## N₄O₉ [Amm2], element: O
r2SCAN, initial state alone results
mean initial-state EB(O 1s): 530.38 eV
maximum O 1s BE difference between sites (initial-state estimate): 5.23 eV

## KNO₃Rb₂ [I4cm], element: O
r2SCAN, initial state alone results
mean initial-state EB(O 1s): 529.47 eV
maximum O 1s BE difference between sites (initial-state estimate): 5.53 eV

## BiO(HCO₂) [P2₁/m], element: O
r2SCAN, initial state alone results
mean initial-state EB(O 1s): 527.44 eV
maximum O 1s BE difference between sites (initial-state estimate): 0.48 eV